DFT results

Formula  System  Theory  Remark  Result
amorphous oxide with a metal composition of In:Ga:Zn = 1:3:2  Zn atom (bonded to 5 O; 3.28 Å from the defect) at an O vacancy holding one H (charge +1; as H on metal; the missing O was bonded to 1 In, 1 Ga and 1 Zn; nearest metals Zn at 1.7 Å, Ga at 2.0 Å, In at 2.6 Å, Ga at 3.1 Å and Ga at 3.2 Å)  r²SCAN  not checked against measurements; a learned potential made the glass; without the cell's charged background, about 0.2 eV higher per unit of positive charge; with the core hole its sign may differ  Zn 1s binding energy shift in the initial-state approximation, relative to the Zn mean in the pristine film -0.14 eV; Zn 1s BE shift (initial state only, same atom, defective minus pristine) -0.08 eV
amorphous SiO2 surface bearing 4.1 OH groups per nm²  reaction O-H* + (O)2WF4* → (O)3WF3* + HF (later ligand exchange; following O-H* + WF6 → O-WF5* + HF and then O-H* + O-WF5* → (O)2WF4* + HF; the grafted W is bonded to two O of the surface), 1.45 nm² supercell  r2SCAN+rVV10  may be largely strain; one patch of a glass that a learned potential made  interatomic distance of the newly created W-O bond in the reaction product 1.91 Å